transition state of the gas-phase ligand exchange Ti(CH3)2Cp2 + Zn(C2H5)2 → Ti(C2H5)(CH3)Cp2 + Zn(C2H5)(CH3), singlet path / ωB97X-D3(BJ) / incipient Zn–C bond distance: 2.11 Å / forming-bond Zn-C Mayer BO: 0.62